| compound | case | theory | remark | result |
|---|---|---|---|---|
| Mn-segregated Mo(110)/3C-SiC(111) coincidence interface, Si-terminated | most stable site, one solute atom per 0.84 nm², matched at 6:5 surface cells, rotated by 19.5°, SiC strained by 2.3% and 0.2% | r2SCAN meta-GGA | an idealized interface, with no sites tried inside the SiC | d_min(Mn-Mo) at the Mn solute 2.46 Å; d_min(Mn-C) at the Mn solute 2.52 Å; d_min(Mn-Si) at the Mn solute 2.54 Å; Bader charge of the Mn solute 0.45 e; magnetic moment of the Mn solute (Hirshfeld) 3.44 μ_B; volume of the Voronoi polyhedron around the Mn solute 16.9 Å^3 |
| Mo (bcc) grain boundary (Σ3, twist, (110) plane) with Mn solute | most stable site, one solute atom per 0.84 nm² | r2SCAN meta-GGA | - | d_min(Mn-Mo) at the Mn solute 2.68 Å; Bader charge of the Mn solute 0.21 e; magnetic moment of the Mn solute (Hirshfeld) 3.27 μ_B; volume of the Voronoi polyhedron around the Mn solute 15.8 Å^3 |